Calculated properties

crystal  case  functional  remark  log10 of the prefactor of the forward reaction in s⁻¹ (250 °C)  log10 of the rate constant of the forward reaction in s⁻¹ (250 °C)
TiN(100) (clean surface)  reaction C4H7O2* → C4H7O* + O* at a full inhibitor layer of butanoic acid (bound by nPrCOOH → C4H7O2* + ½ H2; 5.6 per nm²), in-plane cell area 1.78 nm²  transition-state theory on r²SCAN+rVV10  this method missed its lab check on layers' densities and losses; with estimated vibrations  13.3  -8.8